Computed values

We ran AM05 on PtLiAgSb (F-43m) (on the lattice of PtPdAgSb) and found that its density of electronic states g(E) within roughly 0.2 eV on either side of the Fermi level is 0.282 states/eV per atom and its average band velocity magnitude at EF is 8.588 10⁵ m/s. We ran LDA on CuHfPt2 (P4/mmm) and found that its density of electronic states g(E) within roughly 0.2 eV on either side of the Fermi level is 0.588 states/eV per atom and its average band velocity magnitude at EF is 3.696 10⁵ m/s.